Simulation summary

Formula, Space group, System, experiment, Theory, Remark, Result
Sc4GeN3, "P63/mmc, #194", "substitutional Sn impurity at the Ge site (Sn_Ge), 1 in 6", -, DFT (r2SCAN), -, electronic density of states near the Fermi level (within about 0.4 eV) 0.188 states/eV per atom
LaCuO3, "R-3c, #167", "substitutional Ni impurity at the Cu site (Ni_Cu), 1 in 8", -, DFT (r2SCAN), -, unit-cell edge length a 5.479 Å; cell parameter along the c axis 13.17 Å; average distance from the impurity site to the 6 nearest atoms 1.889 Å; relative variation of the volume per atom -0.270 %
Ca2MgO3, P-3m1, "S substituting for O (next to 3 Ca and 3 Mg), 1 in 12", -, hybrid DFT (HSE06), -, unit-cell edge length a 3.336 Å; cell parameter along the c axis 8.122 Å; average distance from the impurity site to the 6 nearest atoms 2.488 Å; relative variation of the volume per atom 6.465 %
La6In2Sb, P-62m, -, -, DFT (PBEsol), -, ΔH_f -0.5 eV atom⁻¹
Cd4HgSe5, "R3m, #160", "(11-20)-oriented surface, 6.5 Å film", -, hybrid DFT (HSE06), -, ionization energy 6.1 eV
Hf2Zr2VN5, "C2/m, #12", "(100)-oriented surface, 13.7 Å film", -, hybrid DFT (HSE06), -, net magnetic moment μ 0.2 μB/atom
RhNbO4, "P2/c, #13", -, -, MACE-MPA-0 (machine-learned potential), -, ΔH_f -1.9 eV atom⁻¹
SrPtAgGa2, P4/nmm, "(100) surface, 4.4 Å film", -, DFT (r2SCAN), -, average nearest-neighbour interatomic distance 2.632 Å; z_max − z_min of the slab's atomic positions 2.622 Å; smallest interatomic separation 2.445 Å
RbYIn2Cl6, "R3, #146", -, -, AM05, -, calculated largest gap near E_F 3.527 eV; calculated E_gap (HOMO-LUMO) 3.527 eV
NaCl-type KBr, -, -, band gap = 7.4 eV, evGW0@PBEsol, -, calculated largest gap near E_F 6.978 eV; calculated E_gap (HOMO-LUMO) 6.978 eV
Ni3Al2, "Fdd2, #43", "substitutional Pt impurity at the Ni site (Pt_Ni) (site 1 of 2), 1 in 18", -, DFT (r2SCAN), -, ΔE_sub -0.6 eV
Ta2Ni3Zn, P63/mmc, -, -, DFT (PBEsol), -, electronic density of states near the Fermi level (within about 0.4 eV) 1.054 states/eV per atom
NiCuAg5Zn, Pmmm, -, -, DFT (PBEsol), -, ΔH_f 0.1 eV atom⁻¹
Mg3LaAl8, "P3m1, #156", -, -, hybrid DFT (HSE06), -, ΔH_f -0.2 eV atom⁻¹
Hf6InPb, "P-6m2, #187", -, -, TM, -, electronic density of states near the Fermi level (within about 0.4 eV) 0.767 states/eV per atom
antiperovskite Ba3SnO, -, "substitutional Si impurity at the Sn site (Si_Sn), 1 in 7", -, PET-MAD-S 1.6 (machine-learned potential), -, ΔE_sub 1.4 eV
CaFeNiAs2, -, "(100) film, about 8 Å thick, with Bi for the outermost As", -, DFT (PBEsol), -, electronic density of states near the Fermi level (within about 0.2 eV) 0.700 states/eV per atom; spin polarization around the Fermi energy 1.00 %; largest local spin magnetic moment μ_spin 2.265 Bohr magnetons
Pd3AuIn, "Cmcm, #63", -, -, DFT (PBEsol), -, ΔH_f -0.3 eV atom⁻¹
CdPb3Ta4O14, "R-3m, #166", -, -, vdW-DF2, doubtful: it includes the strain energy of another functional's geometry, excess enthalpy over a mechanical mixture of Fd-3m Pb2Ta2O7 and Fd-3m Cd2Ta2O7 -26.96 meV atom⁻¹
Ca4Ag3AuPb8, "I-42m, #121", -, -, DFT (r2SCAN), -, electronic density of states near the Fermi level (within about 0.4 eV) 0.444 states/eV per atom; excess enthalpy over a mechanical mixture of P4/nmm CaAgPb2 and P4/nmm CaAuPb2 -1.346 meV atom⁻¹
Ba2AgO6I, "R-3, #148", "substitutional Se impurity at the I site (Se_I), 1 in 4", -, PET-OMat-S+D3(BJ) (machine-learned potential), -, ΔE_sub 0.3 eV
Ba4Au2AsP, "P2/m, #10", "neutral interstitial Cu (Cu_i), 32-atom cell, from the pure elements", -, DFT (PBEsol), -, formation energy 0.4 eV
NbV5CoRh, "Pmm2, #25", -, -, DFT (r2SCAN), -, ΔH_f -0.2 eV atom⁻¹
WCr3, Fm-3m, "neutral O interstitial, 32-atom cell", -, PBEsol+U, doubtful, electronic density of states near the Fermi level (within about 0.4 eV) 0.688 states/eV per atom
InGaBAs3, "Imm2, #44", "substitutional C impurity at the As site (C_As) (next to 2 B), 1 in 15", -, hybrid DFT (HSE06), doubtful: it includes the strain energy of another functional's geometry, ΔE_sub 2.4 eV
KRhSe2, "P-3m1, #164", "(10-10)-oriented surface, 9.9 Å film", -, TASK, -, ionization energy 3.8 eV
Sr8N4O, F-43m, -, -, DFT (r2SCAN), -, unit-cell edge length a 10.95 Å; volumetric mass density 3.915 g cm⁻³; average nearest-neighbour interatomic distance 2.552 Å; smallest interatomic separation 2.537 Å
Hf2ZrTaS8, "C2/m, #12", "neutral Zr antisite on the Hf site (Zr_Hf), 36-atom cell", -, SOGGA, -, electronic density of states near the Fermi level (within about 0.4 eV) 0.302 states/eV per atom
Hf9In2Al, P4/mmm, "neutral Al-on-In antisite, 24-atom cell, from the pure elements", -, PET-OMAD-S (machine-learned potential), -, formation energy -0.2 eV
Nb2Sn3S10, "C2/m, #12", "two-dimensional (2D) nanosheet, 1 layer", -, HSE06+D3(BJ), -, calculated min. direct gap 0.635 eV
CrMn2Co, "P4/mmm, #123", -, -, DFT (PBEsol), doubtful, electronic density of states near the Fermi level (within about 0.2 eV) 0.471 states/eV per atom; average band velocity magnitude at E_F 2.444 10⁵ m/s; spin polarization around the Fermi energy 41.40 %; G_H 109.9 GPa; VRH Young's modulus 277.6 GPa; second-order elastic constant C11 315.4 GPa
BeB2C2, "Pmmn, #59", -, -, hybrid DFT (HSE06), -, calculated largest gap near E_F 1.093 eV; calculated E_gap (HOMO-LUMO) 1.093 eV